Computed values

Within r2SCAN+rVV10, the reaction Si-O + H2 → Si-H + H-O of one molecule with one Si-O bond in densified amorphous SiO2 (at one 1.63 Å bond picked as typical, with the attacked Si bonded to 4 O, and the leaving O to 2 Si at an angle of 131° to the bond, in the product) (remark: the glass is a bond-switching model) is found to have a Bader atomic charge Q of the attacked silicon centre of 3.12 e, a net Bader charge on the departing O of -1.50 e, a Bader charge on the attacking H atom of the molecule of -0.65 e and a net Bader charge on the transferring H of 0.68 e.

Within r2SCAN+rVV10, the reaction Si-H + H2 → Si-H + H2 of one molecule with one Si-H bond in amorphous hydrogenated silicon-rich nitride (SiN:H) with 13 atomic percent hydrogen (simulation cell Si₅₂N₅₆H₁₆) (at one 1.48 Å bond picked as typical, with the attacked Si bonded to 1 H and 3 N, and the leaving H to 1 Si, with the molecule beside it, before it reacts) (remark: the glass is a bond-switching model) is found to have a Bader atomic charge Q of the attacked silicon centre of 2.99 e, a net Bader charge on the departing H of -0.67 e, a Bader charge on the attacking H atom of the molecule of 0.01 e and a net Bader charge on the transferring H of -0.02 e.

Within r2SCAN+rVV10, the reaction Si-O + HBr → Si-Br + H-O of one molecule with one Si-O bond in amorphous Si4O5N2 (at one 1.66 Å bond picked as typical, with the attacked Si bonded to 3 O and 1 N, and the leaving O to 2 Si at an angle of 93° to the bond, before the molecule comes) (remark: a learned potential made the glass) is found to have a Bader atomic charge Q of the attacked silicon centre of 3.22 e and a net Bader charge on the departing O of -1.62 e.

Within r2SCAN+rVV10, the reaction Si-CH3 + HBr → Si-Br + CH4 of one molecule with one Si-CH3 bond in amorphous organosilicate dielectric (SiCOH) averaging 0.33 methyl groups per silicon atom (simulated as Si₃₀C₁₀O₅₅H₃₀) (initial state with the molecule beside one typical 1.83 Å bond, which joins the target Si (neighbors: 3 O, 1 C) to the leaving C (neighbors: 3 H, 1 Si, angles to this bond 109°, 111° and 112°)) (remark: the glass is a bond-switching model) is found to have a Bader atomic charge Q of the attacked silicon centre of 3.16 e, a net Bader charge on the departing C of -0.77 e, a net Bader charge on the reacting molecule's Br of -0.16 e and a net Bader charge on the transferring H of 0.17 e.